Crystal & System & Functional & Remark & Vertical transition level for charge 0 to -1 above the VBM of 4H-SiC [eV] & E$_{relax}$ after vertical transition (0 → -1) [eV] & 1D configuration coordinate offset ΔQ, charge states 0/-1 [amu^½ Å] \\
\hline
interstitial H near the SiO$_2$/4H-SiC interfaces on both polar faces (model 3) & Si-face (0001) 4H-SiC/a-SiO$_2$ interface 1, 3.1 Å on the SiO$_2$ side, bonded to 1 O in the +1 state and to 1 Si in the -1 state & HSE06 hybrid DFT & one site in one model; a metastable level; its rebonding leaves an atom further out short of a bond; the defect moves or rebonds away from this site; this method missed its lab check; includes rebonding & 3.28 & 1.43 & 10.2 \\